rVV10 run on GeBi₂Te₄ (R3m), 2D form, layer count 1 (remark: doubtful) finished: conduction band minimum below the vacuum level = 5.15 eV
r2SCAN run on Ti₄C₃N (Pm3̄m), S replacing N (S_N), sublattice concentration 1/4 finished: substitutional energy = 2.16 eV
r2SCAN run on TiBaS₃ (Pm3̄m) finished: a-axis length = 4.820 Å, mass per unit volume = 4.173 g/cm3, mean nearest-neighbour distance = 2.610 Å, S–neighbour distance averaged over the 2 closest atoms = 2.410 Å
r2SCAN run on Ge₄STeSe₂ (Pm) finished: computed largest eigenvalue gap in the neighborhood of the Fermi level = 0.948 eV, computed energy gap between occupied and unoccupied states = 0.948 eV